Sc4Fe3Ru (Im-3m); GGA-PBEsol; ρ_calc 6.157 g/cm³; average nearest-neighbor distance ⟨dNN⟩ 2.698 Å; lattice constant a 6.231 Å; Fe–neighbour distance averaged over the 8 closest atoms 2.698 Å; Ru–neighbour distance averaged over the 8 closest atoms 2.698 Å
Ge₃Sb₂Se₂Te₄ (R3m); r²SCAN+rVV10; minimum optical phonon frequency ω_min at the Γ point (imaginary modes negative) 28.04 1/cm
ordered Sn₀.₂Si₀.₃Ge₀.₅ (R3m); MS2 (remark: doubtful: it includes the strain energy of another functional's geometry); heat of formation 0.10 eV/atom
LaLi₄In (Cmmm); r²SCAN; total EPC strength λ 0.482; electron mean free path at 300 K 4.144 nm
InGa₃Al₂P₂As₄ (P1); GFN1-xTB (tight binding); bulk modulus K 63 GPa
CaMg₅As₄ (P-3m1); PET-MAD-S 1.6 (machine-learned potential); heat of formation -0.95 eV/atom
V₃Zn₆Al₂Ga (C2/m); GGA-PBEsol; heat of formation -0.16 eV/atom
zinc-blende BeS (F-43m); r²SCAN+D4; static dielectric constant κ 7.0
Ta₂S₅ (C2/m); HSE; calculated electronic band gap 0.42 eV
CoNiGa₂ (P4/mmm); SevenNet-0 (machine-learned potential); heat of formation -0.34 eV/atom
In₂GaNSb₂ (P3m1), +3% (11-20) biaxial strain; PET-OMat-S (machine-learned potential); atomic volume 27.7 Å^3/atom
Li₂CuPS₄ (I-4); GGA-PBEsol (remark: doubtful); electron effective mass 1.23 mₑ